Calculated properties

Task: estimate the r²SCAN result for an In atom dissolved interstitially in amorphous TiN (relaxed from the largest voids, site-averaged) (remark: this method missed its lab check; a learned potential made the glass; the glass settled further at some sites; single hops understate the barrier to diffusion).
Answer: solution energy at the easiest hop's saddle (against bulk In) 4.56 eV

Task: estimate the r²SCAN result for an Bi atom dissolved interstitially in amorphous Ni₆₀Nb₄₀ (relaxed from the largest voids, site-averaged) (remark: not checked against measurements; a learned potential made the glass; some hops end in hardly any well).
Answer: solution energy at the easiest hop's saddle (against bulk Bi) 3.48 eV

Task: estimate the RPBE on r2SCAN geometries result for an Re atom dissolved interstitially in amorphous Ru₅₀Ti₅₀ (relaxed from the largest voids, site-averaged) (remark: not checked against measurements; a learned potential made the glass; other atoms move most in some hops).
Answer: solution energy at the easiest hop's saddle (against bulk Re) 1.86 eV

Task: estimate the RPBE on r2SCAN geometries result for an extra In atom in amorphous W4N (relaxed from the largest voids, mean over sites) (remark: the same calculation in r2SCAN missed its lab check; a learned potential made the glass; a lower path may be missing; other atoms move most in some hops; an estimate, as the glass settled further at some sites; single hops understate the barrier to diffusion).
Answer: solution energy at the easiest hop's saddle (against bulk In) 4.41 eV